* zinc-blende tantalum monocarbide, neutral Ta-site vacancy (V_{Ta}), 32-atom cell, C-rich: PBE E_form 4.10 eV
* Ge2Si3 (R3m), neutral Si vacancy (site 6 of 6), 40-atom cell, Ge-rich: r2SCAN (remark: doubtful: it includes the strain energy of another functional's geometry) E_form 2.88 eV
* trigonal AlGaIn4N6 (P3m1), neutral N-site vacancy (V_{N}) (site 6 of 6), 36-atom cell, from the pure elements: PBE (remark: doubtful: it includes the strain energy of another functional's geometry) E_form 0.96 eV
* SnMgSTe (R3m), neutral Te vacancy, 28-atom cell, from the pure elements: SevenNet-l3i5 (machine-learned potential) (remark: doubtful: it includes the strain energy of another functional's geometry) E_form 1.21 eV
* S3SeSn2, neutral Se-site vacancy (V_{Se}) in a sheet, 36-atom cell, from the pure elements: PBEsol (remark: doubtful: it includes the strain energy of another functional's geometry) E_form 1.89 eV
* tetragonal CdPb2Sn3Te6 (P4/mmm), neutral Te-site vacancy (V_{Te}) (next to 4 Cd and 2 Sn), 24-atom cell, from the pure elements: PET-OMat-S (machine-learned potential) E_form 1.78 eV
* rhombohedral MgSe2Zn (R3m), neutral Se-site vacancy (V_{Se}) (next to 3 Mg and 1 Zn), 28-atom cell, from the pure elements: PBEsol E_form 3.48 eV
* tetragonal AlGaN4Sc2 (P4/mmm), neutral Al on the Ga site (Al_{Ga}), 32-atom cell, from the pure elements: PBE E_form -2.04 eV
* Y2ScGaN4 (R3m), neutral O interstitial, 32-atom cell, from the pure elements: PBEsol E_form -0.16 eV
* MgZn3O4 (Pm), neutral Mg vacancy, 32-atom cell, from the pure elements: PBE E_form 7.93 eV
* cotunnite-type barium chloride, neutral Cl-site vacancy (V_{Cl}) (12-fold site), 24-atom cell, Cl-rich: MACE-MPA-0 (machine-learned potential) E_form 3.78 eV
* orthorhombic Al2Ti (Cmcm), neutral Al-site vacancy (V_{Al}) (next to 8 Al and 4 Ti), 36-atom cell, Ti-rich: PBEsol E_form 1.78 eV
* tetragonal CHf5N4 (I4/m), neutral H interstitial (H_{i}), 30-atom cell, from the pure elements: PW91 (remark: doubtful: it includes the strain energy of another functional's geometry) E_form 1.46 eV
* cubic strontium hafnate (Pm-3m), neutral Hf-site vacancy (V_{Hf}), 40-atom cell, from the pure elements: SevenNet-0 (machine-learned potential) E_form 16.55 eV
* tetragonal Hf3O8Zr (I-42m), neutral interstitial Zr (Zr_{i}), 24-atom cell, from the pure elements: SevenNet-0 (machine-learned potential) E_form 4.70 eV
* hexagonal C2SiW (P63mc), neutral interstitial Si (Si_{i}), 32-atom cell, from the pure elements: SCAN (remark: doubtful: it includes the strain energy of another functional's geometry) E_form 0.97 eV